Simulation summary

MgFeRhO4 (P4122); HSE06; theoretical energy band gap: 2.61 eV
Mn2PtO6 (P321); r2SCAN+U; electron occupation of the 3d subshell per manganese atom: 4.8; DOS-weighted average of E − E_VBM over occupied Mn 3d states: -4.67 eV; electron occupation of the 5d subshell per platinum atom: 7.5; DOS-weighted average of E − E_VBM over occupied Pt 5d states: -4.27 eV; electron occupation of the 2p subshell per oxygen atom: 4.9; DOS-weighted average of E − E_VBM over occupied O 2p states: -3.93 eV
Sc2HfNi4Si4 (Immm); r2SCAN; C11: 288 GPa; C12: 105 GPa; C13: 92.3 GPa; C22: 309 GPa; C23: 78.7 GPa; C33: 320 GPa
C8H11N4NaO8 (P-1); r2SCAN+rVV10; average Na Bader charge: 0.90 e; average C Bader charge: 1.20 e; average O Bader charge: -1.26 e; average N Bader charge: -1.35 e; average H Bader charge: 0.46 e